First-principles data

crystal & symmetry & system & method & remark & result \\
\hline
SiH2Cl2 adsorbed on hydroxylated α-Al2O3(1-102), with 4.1 terminal OH and 4.1 bridging OH per nm² & - & coverage 0.82 per nm², intact & r2SCAN+rVV10 & not checked against measurements; at best metastable, as a reacted form is lower in r2SCAN+rVV10 & adsorbate binding energy E$_{b}$ (more negative = stronger binding) -1.63 eV \\
hafnium oxide & No. 29 & $\mathrm{La_{Hf}}$, charge +1, spin 1, about C1 symmetry, nucleus: Hf with 7 O at 2.02 to 2.23 Å, 2.19 Å from the atom with the most spin & r2SCAN on HSE06 geometries & a lower, rearranged state exists; the defect's images may have set the spin's place; the electron may be partly the host's own; the isotropic part lacks core polarization & isotropic hyperfine coupling constant of ¹⁷⁷Hf -10.8 MHz; dipolar ¹⁷⁷Hf hyperfine coupling constant T (A∥ = a$_{iso}$ + 2T) -0.33 MHz \\